Task: estimate the PBEsol on HSE06 geometries result for Os on Ga's site in β-Ga2O3 [C2/m] (charge +2, spin 3/2, on the Ga site with 6 O at a mean 2.00 Å, about Cs symmetry, nucleus: Ga with 4 O at 1.81 to 1.93 Å, 3.47 Å from the atom with the most spin, mean of 2 alike) (remark: the isotropic part lacks core polarization).
Answer: ⁶⁹Ga isotropic hyperfine coupling 10.9 MHz and b(⁶⁹Ga) (axial hf term, A∥ = a + 2b) 1.07 MHz

Q: What does HSE06 give for Cd<sub>Ga</sub>–P<sub>N</sub> in α-GaN (charge 0, spin 1/2, about Cs symmetry, nucleus: Ga with 4 N at 1.93 to 1.95 Å, 4.91 Å from the atom with the most spin, mean of 2 alike) (remark: the isotropic part lacks core polarization)?
A: The ⁶⁹Ga isotropic hyperfine coupling is 8.63 MHz and the b(⁶⁹Ga) (axial hf term, A∥ = a + 2b) is 2.17 MHz.